Relaxed structures from a DFT study of SiH2I2 adsorbed on Si(110), with one H on each top Si atom

They can include metastable forms and reference structures, such as a clean host or a free molecule. Learned potentials proposed many of the starting structures, and made any amorphous part.

A slab (H26I2Si61), relaxed in r2SCAN+rVV10 with the first 24 atoms held:
89
Lattice="11.531 0 0 0 10.8715 0 0 0 31" pbc="T T F"
H 0 0.874 5
H 3.844 0.874 5
H 7.687 0.874 5
H 1.922 3.203 5
H 5.766 3.203 5
H 9.609 3.203 5
H 0 6.309 5
H 3.844 6.309 5
H 7.687 6.309 5
H 1.922 8.639 5
H 5.766 8.639 5
H 9.609 8.639 5
Si 0 0 6.214
Si 3.844 0 6.214
Si 7.687 0 6.214
Si 1.922 4.077 6.214
Si 5.766 4.077 6.214
Si 9.609 4.077 6.214
Si 0 5.436 6.214
Si 3.844 5.436 6.214
Si 7.687 5.436 6.214
Si 1.922 9.513 6.214
Si 5.766 9.513 6.214
Si 9.609 9.513 6.214
Si 0 1.358 8.129
Si 3.844 1.358 8.13
Si 7.687 1.358 8.13
Si 1.922 2.717 8.127
Si 5.766 2.717 8.128
Si 9.609 2.717 8.127
Si 0 6.796 8.129
Si 3.844 6.796 8.128
Si 7.687 6.796 8.128
Si 1.922 8.155 8.129
Si 5.766 8.154 8.13
Si 9.609 8.154 8.129
Si 1.922 4.078 10.044
Si 5.766 4.078 10.045
Si 9.609 4.078 10.044
Si 0 5.437 10.048
Si 3.844 5.436 10.046
Si 7.688 5.436 10.046
Si 1.923 9.513 10.049
Si 9.608 9.513 10.049
Si 0 10.87 10.048
Si 3.845 0 10.05
Si 7.686 0 10.05
Si 5.766 9.51 10.052
Si 0 1.359 11.966
Si 3.845 1.362 11.969
Si 7.686 1.362 11.969
Si 1.921 2.719 11.962
Si 5.766 2.725 11.967
Si 9.61 2.719 11.962
Si 0 6.796 11.969
Si 3.843 6.789 11.969
Si 7.689 6.789 11.969
Si 5.766 8.149 11.972
Si 1.924 8.153 11.97
Si 9.608 8.153 11.97
Si 1.916 4.079 13.875
Si 5.766 4.087 13.884
Si 9.615 4.079 13.875
Si 0 5.428 13.878
Si 3.837 5.423 13.884
Si 7.694 5.423 13.884
Si 1.923 9.523 13.879
Si 5.766 9.523 13.88
Si 9.608 9.523 13.879
Si 0 10.864 13.878
Si 3.844 10.868 13.882
Si 7.687 10.868 13.882
H 0 0.866 15.092
H 3.846 0.871 15.095
H 7.685 0.871 15.095
H 1.9 3.188 15.074
H 5.766 3.193 15.081
H 9.631 3.188 15.074
H 0 6.297 15.095
H 3.825 6.317 15.081
H 7.706 6.318 15.081
H 1.923 8.651 15.094
H 5.766 8.65 15.096
H 9.608 8.651 15.094
H 5.764 6.21 16.758
I 3.747 3.952 17.851
I 7.791 3.963 17.854
Si 5.766 5.317 17.934
H 5.763 6.074 19.201
